First-principles data

According to r²SCAN on HSE06 geometries, Cd on a lattice site (Cd_Si) in Si (charge 0, spin 1, about C3v symmetry, nucleus: Si with 4 Si at 2.36 Å, 3.73 Å from the atom with the most spin, mean of 6 alike) (remark: the ground state is unsure; the isotropic part lacks core polarization) has an isotropic ²⁹Si hyperfine coupling a of -9.86 MHz and an axial ²⁹Si hyperfine coupling b (A∥ = a + 2b) of -2.40 MHz.